- the gas-phase dissociation MgCp(NEt2) → MgCp + NEt2: B2GP-PLYP-D3(BJ)//ωB97X-D3(BJ) (remark: not checked against measurements) bond dissociation energy at 0 K 3.04 eV
- gas-phase dissociation Co(MeCp)(C4H6) → Co(C4H6) + MeCp, ligand: butadiene: PBE0-D3(BJ)//ωB97X-D3(BJ) (remark: not checked against measurements; the double hybrid and the other functionals disagree; a ground state's spin is unsure) bond dissociation energy at 0 K 3.63 eV
- gas-phase dissociation Mo(CO)5(py) → Mo(CO)4(py) + CO, py: pyridine: PBE0-D3(BJ)//ωB97X-D3(BJ) (remark: not checked against measurements) bond dissociation energy at 0 K 1.64 eV
- gas-phase dissociation Y(NH2)(NMe2)2 → Y(NMe2)2 + NH2: B2GP-PLYP-D3(BJ)//ωB97X-D3(BJ) (remark: not checked against measurements) bond dissociation energy at 0 K 4.11 eV
- gas-phase dissociation PH(NEtMe)2 → P(NEtMe)2 + H: CCSD(T)//ωB97X-D3(BJ) (remark: not checked against measurements) bond dissociation energy at 0 K 3.26 eV
- gas-phase dissociation AsMe2(SiMe3) → AsMe2 + SiMe3: ωB97M-V//ωB97X-D3(BJ) (remark: not checked against measurements) bond dissociation energy at 0 K 2.87 eV
- gas-phase dissociation VCl3(OSiMe3) → VCl3 + OSiMe3: PBE0-D3(BJ)//ωB97X-D3(BJ) (remark: not checked against measurements) bond dissociation energy at 0 K 3.92 eV
- the gas-phase dissociation Co(CO)(NO)(thf) → Co(CO)(NO) + THF, thf: tetrahydrofuran: r²SCAN-D4//ωB97X-D3(BJ) (remark: not checked against measurements) bond dissociation energy at 0 K 1.20 eV
- gas-phase dissociation CrCpF → CrCp + F: PBE0-D3(BJ)//ωB97X-D3(BJ) (remark: not checked against measurements) bond dissociation energy at 0 K 5.57 eV
- gas-phase dissociation Hf(NHtBu)(OMe)3 → Hf(NHtBu)(OMe)2 + OCH3: B2GP-PLYP-D3(BJ)//ωB97X-D3(BJ) (remark: not checked against measurements) bond dissociation energy at 0 K 5.21 eV
- the gas-phase dissociation Ru(CO)2(tBu-dad) → Ru(CO)(tBu-dad) + CO, tBu-dad: 1,4-di-tert-butyl-1,4-diazabutadiene: r²SCAN-D4//ωB97X-D3(BJ) (remark: not checked against measurements; a ground state's spin is unsure) bond dissociation energy at 0 K 2.05 eV
- cleavage of the Cr(C6H6)(CO)–CO bond in gas-phase Cr(C6H6)(CO)2: ωB97M-V//ωB97X-D3(BJ) (remark: not checked against measurements; a ground state's spin is unsure) bond dissociation energy at 0 K 1.29 eV